CuAl2 (I4/mcm), Zn on Al's site; RPBE + defect scattering theory (remark: not checked against measurements); isotropic average of the dilute-limit defect resistivity per at.%: 0.681 μΩ cm per at.%
reaction Ta(N(CH3)2)2* + H* → Ta(N(CH3)2)* + HN(CH3)2* on Al-terminated Al3Ta(110); harmonic transition-state theory on RPBE//rev-vdW-DF2 (remark: the saddle is only one stage's, and another may be higher; DFT didn't follow the whole path); log₁₀(k$_{1}$/s⁻¹), forward step, per site with θ = 1 for each adsorbed reactant, T = 200 °C: 4.5; log₁₀(k$_{1}$/s⁻¹), forward step, per site with θ = 1 for each adsorbed reactant, T = 300 °C: 6.2; log₁₀(k$_{1}$/s⁻¹), forward step, per site with θ = 1 for each adsorbed reactant, T = 400 °C: 7.4; log10 of the reverse rate constant in s⁻¹ at 300 °C, per site at unit coverages: 4.2
non-crystalline In–Ga–Zn oxide with [In]:[Ga]:[Zn] = 2:1:3, O atom (bonded to 2 In and 1 Zn; 3.79 Å from the defect) at an O vacancy holding one H (charge +1; as H on metal; the missing O was bonded to 1 In, 2 Ga and 1 Zn; nearest metals Ga at 1.8 Å, Zn at 2.0 Å, Ga at 2.3 Å, In at 2.6 Å and In at 3.3 Å); r2SCAN (remark: not checked against measurements; a learned potential made the glass; without the cell's charged background, about 0.2 eV higher per unit of positive charge; with the core hole its sign may differ); initial-state chemical shift of the O 1s binding energy from its mean in the defect-free film: -0.25 eV; O 1s BE shift (initial state only, same atom, defective minus pristine): -0.09 eV
amorphous-phase Si$_{3}$N$_{4}$, reaction Si-N + HF → Si-F + H-N of one molecule with one Si-N bond, minimum encountered when sampling such bonds; rev-vdW-DF2 on r2SCAN+rVV10 geometries (remark: the same calculation in r2SCAN+rVV10 missed its lab check on reaction energies; a learned potential made the glass; the attacked bond doesn't fully break); net reaction energy E$_{rxn}$ (reference: molecule in vacuum and empty glass matrix, negative values favorable): -1.76 eV
AlSb (F-43m), interstitial Fe; DD-RSH-CAM (remark: a lower state may be missing; this method missed its lab check); highest stable charge state: 2 e; lowest value of q among the stable charge states: 0.00 e
interstitial H in amorphous InGaZnO4 of low density (5.53 g/cm³), 168-atom sample no. 7; HSE06 (relaxed in HSE06) + transition-state theory with r2SCAN prefactors (remark: a learned potential made the glass; the activation energy is too high, to judge by measurements); E$_{a}$ of defect diffusion in charge state +1, 100–400 °C: 1.17 eV; log10 of the frequency factor D$_{0}$ for diffusion in cm²/s, charge +1, 100–400 °C: -1.2
loss of one H atom from adsorbed CH$_{2}$N to the Ru(10$\bar{1}$5) surface, leaving HCN* and H*; harmonic transition-state theory on r2SCAN+rVV10//rev-vdW-DF2 (remark: the same calculation in rev-vdW-DF2 missed its lab check on barriers); log10 of the forward rate constant in s⁻¹ at 200 °C: 11.3; log10 of the forward rate constant in s⁻¹ at 300 °C: 11.6; log10 of the forward rate constant in s⁻¹ at 400 °C: 11.8; log10 of the reverse rate constant in s⁻¹ at 300 °C, per site at unit coverages: 5.8
bare molybdenum(110), reaction MoO2Cl2 → MoO2Cl* + Cl* at a full inhibitor layer of methanesulfonic acid (bound by MeSO3H → CH3SO3* + ½ H2; 5.9 per nm²), less one molecule per cell,, A = 1.54 nm², P = 10 Pa; transition-state theory on optB88-vdW//r2SCAN+rVV10 (remark: not checked against measurements; its electronic state is in doubt; the inhibitors move aside, over an unknown barrier; the reference layer relaxed to a lower form; with estimated vibrations); Arrhenius activation energy E$_{a}$ with the adsorbed state as initial state, T = 400 °C: 0.66 eV; decadic logarithm of the rate coefficient in s⁻¹ for reaction out of the adsorbed state at 400 °C: 8.3; log10 of the backward rate constant (s⁻¹) at 400 °C: 12.6; log10(r$_{fwd}$ / s⁻¹) per site at 400 °C, reverse reaction neglected: 3.2
a shorted capacitor of wurtzite ZnO (0001) between Ru(0001) electrodes, 8 cation planes thick, hcp Ru strained to fit the film, abrupt single-domain model; r2SCAN+rVV10 (remark: not checked against measurements; carriers spilled into the film in r2SCAN+rVV10, so barriers and fields reflect a pinned band edge, not the interface); out-of-plane polarization ratio P$_{mid}$-film/P$_{bulk}$: 103 %
bare copper(111), reaction HfCp(NMe2)3 → Hf(C5H5)(NMe2)2* + NMe2* (HfCp(NMe2)3 = (cyclopentadienyl)tris(dimethylamido)hafnium) at a full inhibitor layer of butyl(dimethylamino)dimethylsilane (bound by SiMe2(nBu)(NMe2) → SiC8H20N* + ½ H2; 1.3 per nm²), A = 1.48 nm², P = 10 Pa; transition-state theory on r2SCAN+rVV10 (remark: not checked against measurements; the inhibitors move aside, over an unknown barrier; the product can fall back, so it assumes a further step that takes 1 s; with estimated vibrations); lg(r$_{net}$ / s⁻¹) per site, competing pathways excluded, T = 150 °C: -22.8; lg(r$_{net}$ / s⁻¹) per site, competing pathways excluded, T = 250 °C: -21.7; lg(r$_{net}$ / s⁻¹) per site, competing pathways excluded, T = 350 °C: -21.0
the gas-phase abstraction Si(CH3)3(N(CH3)2) + OH → Si(CH2)(CH3)2(N(CH3)2) + H2O; ωB97M-V//ωB97X-D3(BJ); reaction enthalpy ΔH$_{r}$ (298 K): -66.0 kJ mol⁻¹; reaction free energy ΔG at 100 °C and 1 bar: -70.6 kJ mol⁻¹; reaction free energy ΔG at 200 °C and 1 bar: -71.7 kJ mol⁻¹; reaction free energy ΔG at 300 °C and 1 bar: -72.9 kJ mol⁻¹; reaction free energy ΔG at 400 °C and 1 bar: -74.0 kJ mol⁻¹
MnP-type NiSi (Pnma), Pt on Ni's site next to a vacancy of Ni, in the lowest form on its migration path; r2SCAN (remark: a rival form or path lies close; not checked against measurements); minimum principal component of the elastic dipole tensor (positive = expansive): 3.0 eV; intermediate principal elastic dipole component (sign convention: positive = expansive): 3.9 eV; maximum eigenvalue of the elastic dipole tensor P$_{ij}$ (positive = expansive): 4.8 eV